{"formula": "a-GaZnO (Ga:Zn = 1:2)", "case": "Ga atom (neighbours O at 1.83, 1.85, 1.87 and 1.87 Å; nearest metal Zn at 2.82 Å; 4.46 Å from the defect) at an O vacancy (charge +1; the missing O was bonded to 1 Ga and 3 Zn; nearest metals Ga at 1.6 Å, Zn at 2.0 Å, Zn at 2.2 Å, Zn at 2.3 Å and Zn at 3.2 Å)", "xc": "LAK on r2SCAN geometries", "remark": "a learned potential made the glass; this form is never the stable one in HSE06", "s-channel spin population in the atom's projector augmented-wave sphere [electrons]": 0.004, "p-electron spin moment of the atom within its PAW sphere [electrons]": 0.004, "on-site d spin population (PAW sphere) [electrons]": 0.001}
{"formula": "a-GaZnO (Ga:Zn = 1:1)", "case": "O atom (neighbours Zn at 1.94 Å (which has 3 O), Ga at 1.95 Å (5 O), Zn at 2.01 Å (4 O), Zn at 2.14 Å (3 O); 1.97 Å from the defect) at an O vacancy holding one H (charge 0; as H on metal; the missing O was bonded to 1 Ga and 3 Zn; nearest metals Zn at 1.7 Å, Zn at 2.0 Å, Ga at 2.2 Å, Zn at 2.3 Å and Ga at 3.3 Å)", "xc": "HSE06 on r2SCAN geometries", "remark": "a learned potential made the glass; this form is never the stable one in HSE06", "s-channel spin population in the atom's projector augmented-wave sphere [electrons]": 0.009, "p-electron spin moment of the atom within its PAW sphere [electrons]": 0.069}
{"formula": "amorphous In-Ga-Zn-O (In:Ga:Zn = 1:3:6)", "case": "Ga atom (neighbours O at 1.84, 1.85 and 1.93 Å; nearest metal Zn at 2.99 Å; 1.85 Å from the defect) with the most spin in its sphere at an O vacancy (charge +1; the missing O was bonded to 2 Ga and 2 Zn; nearest metals Ga at 1.8 Å, Zn at 1.9 Å, Ga at 2.4 Å, Zn at 2.4 Å and Ga at 3.5 Å)", "xc": "LAK on r2SCAN geometries", "remark": "a learned potential made the glass; this form is never the stable one in HSE06", "s-channel spin population in the atom's projector augmented-wave sphere [electrons]": 0.134, "p-electron spin moment of the atom within its PAW sphere [electrons]": 0.114, "on-site d spin population (PAW sphere) [electrons]": 0.003}
{"formula": "amorphous In-Ga-Zn-O (In:Ga:Zn = 1:4:1)", "case": "Ga atom (neighbours O at 1.89, 1.93, 1.98 and 2.18 Å; nearest metal Ga at 2.68 Å; 5.16 Å from the defect) with the most spin in its sphere at an O vacancy holding one H (charge 0; as H on metal; the missing O was bonded to 2 Ga; nearest metals Ga at 1.8 Å, Ga at 2.5 Å, Zn at 2.7 Å, Ga at 2.8 Å and Zn at 3.0 Å)", "xc": "HSE06 on r2SCAN geometries", "remark": "a learned potential made the glass; this form is never the stable one in HSE06", "s-channel spin population in the atom's projector augmented-wave sphere [electrons]": 0.144, "p-electron spin moment of the atom within its PAW sphere [electrons]": 0.096, "on-site d spin population (PAW sphere) [electrons]": 0.008}